Calculated properties

At the r²SCAN+rVV10 level, CsHgSbSe3 (Cc, no. 9) shows a binding energy EB of the indirect exciton screened by both electronic and ionic polarisation of 0.0431 eV, an EB of the lowest-lying exciton with ionic screening included of 0.0431 eV, a ground-state exciton radius with lattice screening of 14.3 angstrom, a phonon energy ħω below which 90% of the lattice screening arises of 25 meV and a fraction of the lowest exciton's binding energy lost to lattice screening of 48 %.
According to DFT (r2SCAN), TlZn2(BO3)Br2 (R3, no. 146) has a mass per unit volume of 4.38 g/cc, a decomposition energy (negative if stable) of 4 meV atom⁻¹ and a cohesive energy (E_coh) of 4.17 eV/atom.
According to DFT (r2SCAN), Hf3HF11 (Ibam, no. 72) has an atomic volume of 12.2 Å³/atom.
At the DFT (r2SCAN) level, Sc3IrC4 (Immm, no. 71) shows a highest Γ-point phonon frequency without LO–TO splitting of 1089 1/cm, a minimum optical vibrational frequency of 177 1/cm and a root-mean-square vibrational frequency of 470 1/cm.